DFT results

Compound, Space group, System, Method, Remark, Energy of substitution [eV]
Pd13In3, "Amm2, no. 38", "Zn incorporated on the In sublattice (next to 1 In and 11 Pd), on 1 of 6 sublattice sites", SevenNet-0 (machine-learned potential), -, 0.33
In2GaSe3, "C2/m, no. 12", "Cd incorporated on the In sublattice (next to 1 In and 3 Se), on 1 of 12 sublattice sites", rVV10, -, 0.69
MgCrGaS4, "Imma, no. 74", "Br incorporated on the S sublattice (next to 1 Cr, 2 Ga and 1 Mg), on 1 of 16 sublattice sites", r2SCAN meta-GGA, -, 0.55
Nb3Mo3CoAl, R3, "Au substituting for Co, 1 in 4", r2SCAN meta-GGA, -, -0.25
Ba2Pd4AuGe3, "P-4m2, no. 115", "Zn incorporated on the Au sublattice, on 1 of 4 sublattice sites", HSE06 hybrid DFT, -, -0.39
alpha-PbO2-type GeO2, -, "Se incorporated on the Ge sublattice, on 1 of 8 sublattice sites", r²SCAN+D3(BJ)-ATM, -, 5.26
MnCo2Sn, "Fm-3m, no. 225", "Ni incorporated on the Co sublattice, on 1 of 16 sublattice sites", MACE-MPA-0 (machine-learned potential), -, -0.08
Sr2PdZn5, P21/m, "Cu substituting for Zn (3-fold site), 1 in 20", DFT (PBEsol), -, 0.45
Cs4HClBr2, "P2/m, no. 10", "Te incorporated on the Cl sublattice, on 1 of 4 sublattice sites", HSE06 hybrid DFT, -, 3.40
Sr2Pt3Zn4In, C222, "Ni substituting for Zn (site 1 of 3), 1 in 12", BEEF-vdW, -, 0.97
AgAlS2, "P3m1, no. 156", "Co incorporated on the Ag sublattice, on 1 of 9 sublattice sites", MACE-MPA-0 (machine-learned potential), -, 1.07
K2BaThS4, "P2/m, no. 10", "Cl incorporated on the S sublattice (next to 2 Ba, 3 K and 1 Th), on 1 of 16 sublattice sites", r2SCAN meta-GGA, -, 0.32
CsK4CuO2Se, "P4/mmm, no. 123", "F incorporated on the O sublattice, on 1 of 8 sublattice sites", SevenNet-l3i5 (machine-learned potential), -, -1.39
WSTe, -, "Bi substituting for Te in a sheet, 1 in 12", r2SCAN meta-GGA, -, 1.61
Ca3Ir2Ga, "R-3c, no. 167", "Si incorporated on the Ga sublattice, on 1 of 4 sublattice sites", rev-vdW-DF2, doubtful: it includes the strain energy of another functional's geometry, -0.51
K2NaCdF6, "I4/m, no. 87", "Hg incorporated on the Cd sublattice, on 1 of 4 sublattice sites", HSE06 hybrid DFT, doubtful: it includes the strain energy of another functional's geometry, 1.41